NiCu2 (P-3m1) by DFT (LDA) -> average DOS within approximately ±0.2 eV of the Fermi level 0.586 states/eV per atom, Fermi velocity averaged over the Fermi surface 4.812 10⁵ m/s
WPd2 (I4/mmm), neutral Pd vacancy, 27-atom cell by DFT-r2SCAN -> average DOS within approximately ±0.4 eV of the Fermi level 0.672 states/eV per atom